Calculated properties

| Compound | Symmetry | Case | Functional | Remark | Result |
|---|---|---|---|---|---|
| β-Ga2O3 | C2/m | Gd on Ga's site, on the 4i site with 6 O neighbours at a mean 2.00 Å, with the pure elements as reservoirs | rev-vdW-DF2 with HSE06 band edges | the guest's 4f shell is frozen; not checked against measurements | energy of defect formation with the Fermi level at the gap centre -2.70 eV; most stable charge state with the Fermi level at midgap 0.00 e |
| Ir-rich 1/2[1 -1 1](1 1 1) APB in CsCl-type IrAl | - | - | PBEsol+SOC + Landauer transport | the same calculation in r2SCAN missed its lab check on pure metals' clean boundaries; may not be converged | Sharvin-corrected specific resistance 5.72 fΩ m²; mean electron reflectivity 63.8 %; G/A (Landauer) 0.1115 ×10¹⁵ S/m² |
| β-Si3N4(0001) with 6.0 NH2/nm² and 6.0 NH/nm² | - | band of the rock of CH3 bonded to N (the 3rd highest in wavenumber of 4 such; 4 modes per cell) at the reacting site after the step N-H* + HfCp(NMe2)3 → N-Hf(C5H5)(NMe2)2* + HNMe2, slab model with a cell area of 1.5 nm² | r²SCAN+rVV10 | such values missed their lab check in r2SCAN+rVV10; the product may have lower forms | lowest harmonic frequency in the band 1070 cm-1; position of the band's highest-lying mode in the harmonic approximation 1108 cm-1 |
| gaseous ZnS⁻ | - | doublet, anion of: zinc monosulfide | ωB97X-D3(BJ) | - | zero-point vibrational energy 0.025 eV; harmonic wavenumber (ω_e) 409 cm-1 |
| gas-phase reaction GeCl3(NHiPr) → GeHCl3 + HN=CMe2 | - | - | CCSD(T)//PBE0-D3(BJ) | not checked against measurements | Δ‡H at 298 K (one step) 273.5 kJ/mol |
| amorphous In-Ga-Zn-O (In:Ga:Zn = 10:1:1) | - | O atom (bonded to 3 In; 3.57 Å from the defect) at interstitial H (charge -1; as a hydroxyl; nearest metals In at 2.4 Å, In at 2.5 Å, In at 2.6 Å, In at 2.9 Å and In at 3.1 Å) | LAK on r²SCAN geometries | such values missed their lab check; a learned potential made the glass; it may ionize in a larger cell; metals trap two of the electrons, and in HSE06 such forms are almost never as stable as charge +1 | ¹⁷O quadrupole coupling constant (C_Q) 4.61 MHz |
| perovskite-phase BaTiO3 with 1 yttrium and 1 tantalum co-substituted for titanium in every 8 formula units | - | lowest-energy configuration found, zero stress, space group Cm, pseudocubic axes with a ≤ b ≤ c | LDA | not checked against measurements | unit cell parameter a 3.989 angstrom; unit cell parameter b 3.989 angstrom; length of lattice vector c 4.083 angstrom; cell volume divided by the number of formula units 64.96 Å³; average M–X–M angle between connected octahedra 172.5 degrees; maximum angular distortion of the unit cell from 90° 0.2 degrees |
| rutile stannic oxide | P42/mnm | (Ga_Sn–Ta_Sn) defect complex, charge 0, atom: Ta with 6 O at 1.93 to 2.06 Å, part of the defect | PBEsol ΔSCF on r²SCAN geometries | such values missed their lab check, which had only other elements; the frozen core may make Ta's shifts 10 to 20% too large | Ta 4f BE shift referenced to the tantalum-on-tin defect with charge +1 -0.52 eV |